Simulation summary

(001)-oriented Se₂Yb surface in P4/nmm, top layer Se, then Yb; r²SCAN; sphere-integrated magnetic moment of the topmost ytterbium atoms: 0.52 Bohr magnetons
monoclinic Cr3Se4 in C2/m, (20-1) surface, ending in Se over Cr; r²SCAN; sphere-integrated magnetic moment of the topmost chromium atoms: 3.19 Bohr magnetons
Ti5Ga3 in P63/mcm, (0001) surface, ending in half a plane of Ti over Ti3Ga3; r²SCAN; sphere-integrated magnetic moment of the topmost titanium atoms: 1.10 Bohr magnetons
NiSnO₃ (nickel stannate) in R3c, (11-20)-oriented surface, top layer O, then 2 O; r2SCAN+U; sphere-integrated magnetic moment of the topmost nickel atoms: 1.65 Bohr magnetons
LaV(PO4)2 in C2, (101) surface, ending in 4 O over P; r2SCAN+U; sphere-integrated magnetic moment of the topmost vanadium atoms: 1.50 Bohr magnetons
SrMnF4 in I41/a, (112) surface, ending in F over 2 F; r2SCAN+U; sphere-integrated magnetic moment of the topmost manganese atoms: 4.14 Bohr magnetons
C8H18Cu3N12O6S2 in P-1, (001) surface, ending in H over H, H, C and N; r2SCAN+rVV10; sphere-integrated magnetic moment of the topmost copper atoms: 0.60 Bohr magnetons
(001)-oriented Mo₂Ni₃O₁₁Se surface in P-1, top layer O, then 2 O; r2SCAN+U; sphere-integrated magnetic moment of the topmost nickel atoms: 1.67 Bohr magnetons
(110)-oriented Ce₄Cl₃NS₃ surface in Cmc2₁, top layer S, then 2 Cl; r²SCAN; sphere-integrated magnetic moment of the topmost cerium atoms: 0.94 Bohr magnetons
(010)-oriented Fe₁₀Si surface in C2/m, top layer Fe₁₀Si, then Fe₁₀Si; r²SCAN; sphere-integrated magnetic moment of the topmost iron atoms: 2.87 Bohr magnetons
CoAl2O4 in Fd-3m, (110) surface, ending in half a plane of Al over O; r2SCAN+U; sphere-integrated magnetic moment of the topmost cobalt atoms: 2.50 Bohr magnetons
BaNiF₄ (barium nickel fluoride) in Cmc2₁, (100)-oriented surface, top layer BaNiF₄, then BaNiF₄; r2SCAN+U; sphere-integrated magnetic moment of the topmost nickel atoms: 1.70 Bohr magnetons
(11-20)-oriented 2H-cuprous ferrite surface in P6₃/mmc, top layer CuFeO₂, then CuFeO₂; r2SCAN+U; sphere-integrated magnetic moment of the topmost iron atoms: 3.68 Bohr magnetons
(31-1)-oriented IrO₆PtSr₂ surface in C2/m, top layer O, then O, O and Sr; r²SCAN; sphere-integrated magnetic moment of the topmost oxygen atoms: 0.21 Bohr magnetons; sphere-integrated magnetic moment of the topmost iridium atoms: 0.75 Bohr magnetons
(110)-oriented Mn₅Sn₇ surface in I4mm, top layer half a layer of Sn, then Sn; r²SCAN; sphere-integrated magnetic moment of the topmost manganese atoms: 3.90 Bohr magnetons
(100)-oriented LuO₃Ti perovskite surface, top layer 2 O, then Lu; r2SCAN+U; sphere-integrated magnetic moment of the topmost titanium atoms: 0.55 Bohr magnetons
CaCoTe2O8 in Cmmm, (111) surface, ending in half a plane of CoO2 over O; r2SCAN+U; sphere-integrated magnetic moment of the topmost cobalt atoms: 1.25 Bohr magnetons
(001)-oriented CrO₈P₂Sb surface in P2₁/m, top layer O, then P; r2SCAN+U; sphere-integrated magnetic moment of the topmost chromium atoms: 2.41 Bohr magnetons
kagome Fe3Sn2 in R-3m, (01-12) surface, ending in Sn over 2 Fe; r²SCAN; sphere-integrated magnetic moment of the topmost iron atoms: 2.84 Bohr magnetons
ZrCoIrIn in F-43m, (100) surface, ending in half a plane of CoIr over ZrIn; r²SCAN; sphere-integrated magnetic moment of the topmost cobalt atoms: 1.61 Bohr magnetons
(110)-oriented Ag₂F₆Fe surface in C2/m, top layer Ag, then 2 F; r²SCAN; sphere-integrated magnetic moment of the topmost iron atoms: 3.73 Bohr magnetons
Ca₂RuO₄ (dicalcium ruthenate) in Pbca, (100)-oriented surface, top layer O, then O and Ca₂Ru; r²SCAN; sphere-integrated magnetic moment of the topmost ruthenium atoms: 1.10 Bohr magnetons
(100)-oriented GeHMnNd surface in P4/nmm, top layer GeHMnNd, then GeHMnNd; r²SCAN (remark: 4f moments left out); sphere-integrated magnetic moment of the topmost manganese atoms: 3.93 Bohr magnetons
(001)-oriented Co₂CuY₂ surface in Immm, top layer Y, then Co₂Cu; r²SCAN; sphere-integrated magnetic moment of the topmost cobalt atoms: 1.55 Bohr magnetons
(001)-oriented double perovskite MgO₆ReSr₂ surface, top layer half a layer of Sr₂O₂, then MgReO₄; r²SCAN; sphere-integrated magnetic moment of the topmost rhenium atoms: 0.38 Bohr magnetons
Ba4Ir2O9 in P-3m1, (10-10) surface, ending in half a plane of O over O; r²SCAN; sphere-integrated magnetic moment of the topmost iridium atoms: 0.42 Bohr magnetons
(110)-oriented fluorite-type neptunium dihydride surface, top layer NpH₂, then NpH₂; r²SCAN; sphere-integrated magnetic moment of the topmost neptunium atoms: 3.25 Bohr magnetons
(100)-oriented NbRhSb surface in F-43m, top layer half a layer of Rh, then NbSb; r²SCAN; sphere-integrated magnetic moment of the topmost niobium atoms: 0.75 Bohr magnetons
La2CoFeO6 in R-3, (11-20) surface, ending in 2 O over O; r2SCAN+U; sphere-integrated magnetic moment of the topmost iron atoms: 3.75 Bohr magnetons
(001)-oriented Cu2Sb-type manganese aluminum germanide surface in P4/nmm, top layer Al, then Ge; r²SCAN; sphere-integrated magnetic moment of the topmost manganese atoms: 3.25 Bohr magnetons
(121)-oriented orthorhombic perovskite scandium chromite surface, top layer O, then 2 O, O, O, Sc and Sc; r2SCAN+U; sphere-integrated magnetic moment of the topmost chromium atoms: 2.29 Bohr magnetons
(112)-oriented CoRh₂Sn surface in I4/mmm, top layer CoRh2Sn, then CoRh2Sn; r²SCAN; sphere-integrated magnetic moment of the topmost cobalt atoms: 2.19 Bohr magnetons; sphere-integrated magnetic moment of the topmost rhodium atoms: 0.37 Bohr magnetons